DFT results

With ωB97M-V/SMD//B3LYP-D4 with no outer waters, we obtain for the aqueous conversion of [CdCl3(H2O)3]⁻ (distorted octahedral, singlet) to [CdCl3(H2O)]⁻ (tetrahedral, singlet) (any H2O consumed or released counted as liquid water) (remark: not checked against measurements) a standard Gibbs energy difference (products − reactants) at 25 °C of -22.8 kJ mol⁻¹.
Calculations on the aqueous conversion of [Zn(C4H4O5)(H2O)5] (octahedral, singlet, ligand bound by 1 carboxyl O, protonated at alcohol O) to [Zn(C4H4O5)(H2O)4] (octahedral, singlet, ligand bound by 2 carboxyl O, protonated at alcohol O) (balanced by liquid water; ligand, in any protonation state: L-malate) with LC-ωPBE-D3(BJ)/SMD//B3LYP-D4 with no outer waters (remark: not checked against measurements) yield a standard Gibbs energy difference (products − reactants) at 25 °C of 5.0 kJ mol⁻¹.
With LC-ωPBE-D3(BJ)/SMD//B3LYP-D4 with no outer waters, we obtain for the aqueous conversion of [Ge(HPO4)(OH)4]²⁻ (trigonal bipyramidal, singlet, ligand bound by 1 phosphoryl O, protonated at phosphoryl O) to [Ge(HPO4)(OH)4(H2O)]²⁻ (octahedral, singlet, ligand bound by 1 phosphoryl O, protonated at phosphoryl O) (balanced by liquid water; ligand, in any protonation state: phosphate) (remark: not checked against measurements) a standard Gibbs energy difference (products − reactants) at 25 °C of 31.8 kJ mol⁻¹.
Calculations on the aqueous conversion of [Ti(HCO3)(OH)3(H2O)2] (distorted octahedral, singlet, ligand bound by 1 O, protonated at O) to [Ti(CO3)(OH)2(H2O)2] (octahedral, singlet, ligand bound by 2 O) (balanced by liquid water; ligand, in any protonation state: carbonate) with ωB97M-V/SMD//B3LYP-D4 with no outer waters (remark: not checked against measurements) yield a standard Gibbs energy difference (products − reactants) at 25 °C of -3.8 kJ mol⁻¹.
Calculations on the aqueous conversion of [VF(OH)(H2O)4]⁺ (octahedral, triplet) to [VF(OH)(H2O)3]⁺ (trigonal bipyramidal, triplet) (any H2O consumed or released counted as liquid water) with r2SCAN-D4/SMD//B3LYP-D4 with no outer waters (remark: not checked against measurements) yield a standard Gibbs energy difference (products − reactants) at 25 °C of 20.0 kJ mol⁻¹.
With r2SCAN-D4/SMD//B3LYP-D4 with no outer waters, we obtain for the aqueous conversion of [In(S2O3)(H2O)5]⁺ (octahedral, singlet, ligand bound by 1 S) to [In(S2O3)(H2O)6]⁺ (pentagonal bipyramidal, singlet, ligand bound by 1 S) (balanced by liquid water; ligand, in any protonation state: thiosulfate) (remark: not checked against measurements) a standard Gibbs energy difference (products − reactants) at 25 °C of 19.7 kJ mol⁻¹.
Calculations on the aqueous conversion of [Cu(C3H2O4)2(H2O)]²⁻ (square pyramidal, doublet, ligand bound by 4 carboxyl O) to [Cu(C3H2O4)2]²⁻ (square planar, doublet, ligand bound by 4 carboxyl O) (balanced by liquid water; ligand, in any protonation state: malonate) with r2SCAN-D4/SMD//B3LYP-D4 with no outer waters (remark: not checked against measurements) yield a standard Gibbs energy difference (products − reactants) at 25 °C of 0.2 kJ mol⁻¹.
With ωB97M-V/SMD//B3LYP-D4 with no outer waters, we obtain for the aqueous conversion of [Zn(C3H5O3)(H2O)5]⁺ (octahedral, singlet, ligand bound by 1 carboxyl O, protonated at alcohol O) to [Zn(C3H5O3)(H2O)3]⁺ (trigonal bipyramidal, singlet, ligand bound by 1 alcohol OH and 1 carboxyl O, protonated at coordinated alcohol O) (balanced by liquid water; ligand, in any protonation state: L-lactate) (remark: not checked against measurements) a standard Gibbs energy difference (products − reactants) at 25 °C of -0.5 kJ mol⁻¹.
Calculations on the aqueous conversion of [Hf(OH)3(H2O)4]⁺ (pentagonal bipyramidal, singlet) to [Hf(OH)3(H2O)3]⁺ (octahedral, singlet) (any H2O consumed or released counted as liquid water) with ωB97M-V/SMD//B3LYP-D4 with no outer waters (remark: not checked against measurements) yield a standard Gibbs energy difference (products − reactants) at 25 °C of -18.3 kJ mol⁻¹.
With r2SCAN-D4/SMD//B3LYP-D4 with no outer waters, we obtain for the aqueous conversion of [Ag(C2O4)(H2O)2]⁻ (roughly tetrahedral, singlet, ligand bound by 2 carboxyl O) to [Ag(C2O4)(H2O)]⁻ (trigonal planar, singlet, ligand bound by 2 carboxyl O) (balanced by liquid water; ligand, in any protonation state: oxalate) (remark: not checked against measurements) a standard Gibbs energy difference (products − reactants) at 25 °C of -2.9 kJ mol⁻¹.
Calculations on the aqueous conversion of [TiO(HPO4)(H2O)4] (distorted octahedral, singlet, ligand bound by 1 phosphoryl O, protonated at phosphoryl O) to [Ti(HPO4)(OH)2(H2O)2] (octahedral, singlet, ligand bound by 2 phosphoryl O, protonated at phosphoryl O) (balanced by liquid water; ligand, in any protonation state: phosphate) with ωB97M-V/SMD//B3LYP-D4 with no outer waters (remark: not checked against measurements) yield a standard Gibbs energy difference (products − reactants) at 25 °C of -9.3 kJ mol⁻¹.
With LC-ωPBE-D3(BJ)/SMD//B3LYP-D4 with no outer waters, we obtain for the aqueous conversion of [Co(C3H5NO2S)(H2O)3] (octahedral, quartet, ligand bound by 1 amine N, 1 carboxyl O and 1 thiol S) to [Co(C3H5NO2S)(H2O)4] (octahedral, quartet, ligand bound by 1 amine N and 1 thiol S) (balanced by liquid water; ligand, in any protonation state: L-cysteinate) (remark: not checked against measurements) a standard Gibbs energy difference (products − reactants) at 25 °C of 19.2 kJ mol⁻¹.
With ωB97M-V/SMD//B3LYP-D4 with no outer waters, we obtain for the aqueous conversion of [SbCl3(OH)]⁻ (seesaw, singlet) to [SbCl3(OH)(H2O)]⁻ (square pyramidal, singlet) (any H2O consumed or released counted as liquid water) (remark: not checked against measurements) a standard Gibbs energy difference (products − reactants) at 25 °C of 10.9 kJ mol⁻¹.
With ωB97M-V/SMD//B3LYP-D4 with 12 explicit outer waters and a learned potential's vibrations, we obtain for the aqueous conversion of [Cu(C3H2O4)(H2O)3] (square pyramidal, doublet, ligand bound by 2 carboxyl O) to [Cu(C3H2O4)(H2O)4] (octahedral, doublet, ligand bound by 2 carboxyl O) (balanced by liquid water; ligand, in any protonation state: malonate) (remark: not checked against measurements; unsure by about 10 kJ/mol) a standard Gibbs energy difference (products − reactants) at 25 °C of 10.0 kJ mol⁻¹.
Calculations on the aqueous conversion of [TiO(C2F3O2)(OH)(H2O)3] (distorted octahedral, singlet, ligand bound by 1 carboxyl O) to [Ti(C2F3O2)(OH)3(H2O)2] (octahedral, singlet, ligand bound by 1 carboxyl O) (balanced by liquid water; ligand, in any protonation state: trifluoroacetate) with LC-ωPBE-D3(BJ)/SMD//B3LYP-D4 with no outer waters (remark: not checked against measurements) yield a standard Gibbs energy difference (products − reactants) at 25 °C of -6.1 kJ mol⁻¹.
With ωB97M-V/SMD//B3LYP-D4 with 12 explicit outer waters and a learned potential's vibrations, we obtain for the aqueous conversion of [Ca(H2O)8]²⁺ (dodecahedral, singlet) to [Ca(H2O)8]²⁺ (square antiprismatic, singlet) (remark: not checked against measurements; unsure by about 10 kJ/mol) a standard Gibbs energy difference (products − reactants) at 25 °C of 11.0 kJ mol⁻¹.
Calculations on the aqueous conversion of [Al(C6H8N3O2)(H2O)3]²⁺ (octahedral, singlet, ligand bound by 1 amine N, 1 carboxyl O and 1 ring N, protonated at ring N) to [Al(C6H9N3O2)(OH)(H2O)3]²⁺ (octahedral, singlet, ligand bound by 1 carboxyl O and 1 ring N, protonated at amine N and ring N) (balanced by liquid water; ligand, in any protonation state: L-histidinate) with PBE0-D3(BJ)/SMD//B3LYP-D4 with no outer waters (remark: not checked against measurements) yield a standard Gibbs energy difference (products − reactants) at 25 °C of 17.1 kJ mol⁻¹.
Calculations on the aqueous conversion of [Hf(CHO2)(OH)3(H2O)2] (distorted octahedral, singlet, ligand bound by 1 carboxyl O) to [Hf(CHO2)(OH)3(H2O)] (octahedral, singlet, ligand bound by 2 carboxyl O) (balanced by liquid water; ligand, in any protonation state: formate) with ωB97M-V/SMD//B3LYP-D4 with no outer waters (remark: not checked against measurements) yield a standard Gibbs energy difference (products − reactants) at 25 °C of 11.2 kJ mol⁻¹.
With r2SCAN-D4/SMD//B3LYP-D4 with no outer waters, we obtain for the aqueous conversion of [LaF2(H2O)6]⁺ (dodecahedral, singlet) to [LaF2(H2O)4]⁺ (octahedral, singlet) (any H2O consumed or released counted as liquid water) (remark: not checked against measurements) a standard Gibbs energy difference (products − reactants) at 25 °C of 12.0 kJ mol⁻¹.
With LC-ωPBE-D3(BJ)/SMD//B3LYP-D4 with no outer waters, we obtain for the aqueous conversion of [In(C2O4)2(H2O)2]⁻ (distorted octahedral, singlet, ligand bound by 4 carboxyl O) to [In(C2O4)2(H2O)3]⁻ (pentagonal bipyramidal, singlet, ligand bound by 4 carboxyl O) (balanced by liquid water; ligand, in any protonation state: oxalate) (remark: not checked against measurements) a standard Gibbs energy difference (products − reactants) at 25 °C of 19.6 kJ mol⁻¹.
Calculations on the aqueous conversion of [Ga(H2NSO3)(H2O)5]²⁺ (octahedral, singlet, ligand bound by 1 sulfuryl O) to [Ga(H2NSO3)(H2O)5]²⁺ (octahedral, singlet, ligand bound by 1 amide N) (ligand, in any protonation state: sulfamate) with LC-ωPBE-D3(BJ)/SMD//B3LYP-D4 with no outer waters (remark: not checked against measurements) yield a standard Gibbs energy difference (products − reactants) at 25 °C of 5.4 kJ mol⁻¹.
Calculations on the aqueous conversion of [VO2Cl2]⁻ (tetrahedral, singlet) to [VO2Cl2(H2O)2]⁻ (octahedral, singlet) (balanced by liquid water) with ωB97M-V/SMD//B3LYP-D4 with 12 explicit outer waters and a learned potential's vibrations (remark: not checked against measurements; unsure by about 10 kJ/mol) yield a standard Gibbs energy difference (products − reactants) at 25 °C of 10.0 kJ mol⁻¹.
With ωB97M-V/SMD//B3LYP-D4 with no outer waters, we obtain for the aqueous conversion of [Mg(C5H7O2)(H2O)4]⁺ (octahedral, singlet, ligand bound by 2 carbonyl O) to [Mg(C5H7O2)(H2O)3]⁺ (trigonal bipyramidal, singlet, ligand bound by 2 carbonyl O) (balanced by liquid water; ligand, in any protonation state: acetylacetonate) (remark: not checked against measurements) a standard Gibbs energy difference (products − reactants) at 25 °C of 11.7 kJ mol⁻¹.
With r2SCAN-D4/SMD//B3LYP-D4 with no outer waters, we obtain for the aqueous conversion of [Hf(SO3)(OH)2(H2O)3] (pentagonal bipyramidal, singlet, ligand bound by 2 O) to [Hf(HSO3)(OH)3(H2O)2] (octahedral, singlet, ligand bound by 1 O, protonated at O) (balanced by liquid water; ligand, in any protonation state: sulfite) (remark: not checked against measurements) a standard Gibbs energy difference (products − reactants) at 25 °C of -3.6 kJ mol⁻¹.
Calculations on the aqueous conversion of [Zn(HPO4)(H2O)5] (octahedral, singlet, ligand bound by 1 phosphoryl O, protonated at phosphoryl O) to [Zn(HPO4)(H2O)4] (trigonal bipyramidal, singlet, ligand bound by 1 phosphoryl O, protonated at phosphoryl O) (balanced by liquid water; ligand, in any protonation state: phosphate) with LC-ωPBE-D3(BJ)/SMD//B3LYP-D4 with no outer waters (remark: not checked against measurements) yield a standard Gibbs energy difference (products − reactants) at 25 °C of 2.6 kJ mol⁻¹.
Calculations on the aqueous conversion of [NbOF3(OH)2]²⁻ (octahedral, singlet) to [NbO2F3]²⁻ (trigonal bipyramidal, singlet) (balanced by liquid water) with PBE0-D3(BJ)/SMD//B3LYP-D4 with no outer waters (remark: not checked against measurements) yield a standard Gibbs energy difference (products − reactants) at 25 °C of 2.8 kJ mol⁻¹.
With ωB97M-V/SMD//B3LYP-D4 with no outer waters, we obtain for the aqueous conversion of [Zn(C2H8N2)(H2O)4]²⁺ (octahedral, singlet, ligand bound by 2 amine N) to [Zn(C2H8N2)(H2O)3]²⁺ (trigonal bipyramidal, singlet, ligand bound by 2 amine N) (balanced by liquid water; ligand, in any protonation state: ethylenediamine) (remark: not checked against measurements) a standard Gibbs energy difference (products − reactants) at 25 °C of 3.8 kJ mol⁻¹.
Calculations on the aqueous conversion of [NbO(C6H5O2)(OH)2(H2O)] (distorted octahedral, singlet, ligand bound by 1 phenolic O and 1 phenolic OH, protonated at coordinated phenolic O) to [NbO(C6H5O2)(OH)2(H2O)2] (octahedral, singlet, ligand bound by 1 phenolic O, protonated at phenolic O) (balanced by liquid water; ligand, in any protonation state: catecholate) with r2SCAN-D4/SMD//B3LYP-D4 with no outer waters (remark: not checked against measurements) yield a standard Gibbs energy difference (products − reactants) at 25 °C of 8.9 kJ mol⁻¹.
With ωB97M-V/SMD//B3LYP-D4 with 12 explicit outer waters and a learned potential's vibrations, we obtain for the aqueous conversion of [Mn(NH3)3(OH)(H2O)]⁺ (trigonal bipyramidal, sextet) to [Mn(NH3)3(OH)(H2O)2]⁺ (octahedral, sextet) (any H2O consumed or released counted as liquid water) (remark: not checked against measurements; unsure by about 10 kJ/mol) a standard Gibbs energy difference (products − reactants) at 25 °C of 1.0 kJ mol⁻¹.
Calculations on the aqueous conversion of [MoF2(OH)2(H2O)2] (distorted octahedral, triplet) to [MoOF2(H2O)3] (octahedral, singlet) (any H2O consumed or released counted as liquid water) with LC-ωPBE-D3(BJ)/SMD//B3LYP-D4 with no outer waters (remark: not checked against measurements) yield a standard Gibbs energy difference (products − reactants) at 25 °C of 49.6 kJ mol⁻¹.
Calculations on the aqueous conversion of [Ni(C3H3O4)(H2O)4]⁺ (octahedral, triplet, ligand bound by 2 carboxyl O, protonated at carboxyl O) to [Ni(C3H3O4)(H2O)5]⁺ (octahedral, triplet, ligand bound by 1 carboxyl O, protonated at carboxyl O) (balanced by liquid water; ligand, in any protonation state: malonate) with PBE0-D3(BJ)/SMD//B3LYP-D4 with no outer waters (remark: not checked against measurements) yield a standard Gibbs energy difference (products − reactants) at 25 °C of -0.4 kJ mol⁻¹.
With LC-ωPBE-D3(BJ)/SMD//B3LYP-D4 with no outer waters, we obtain for the aqueous conversion of [TeO(C2O4)(OH)3]⁻ (distorted octahedral, singlet, ligand bound by 2 carboxyl O) to [Te(C2O4)(OH)5]⁻ (octahedral, singlet, ligand bound by 1 carboxyl O) (balanced by liquid water; ligand, in any protonation state: oxalate) (remark: not checked against measurements) a standard Gibbs energy difference (products − reactants) at 25 °C of 14.5 kJ mol⁻¹.